Calculated properties

interstitial O at the Σ5 (310)[001] symmetric tilt grain boundary in θ-CuAl2, most stable interstitial site, one solute atom per 0.91 nm² by r²SCAN (remark: not checked against measurements) -> E_seg relative to a bulk CuAl₂ interstitial site (negative = bound) -0.18 eV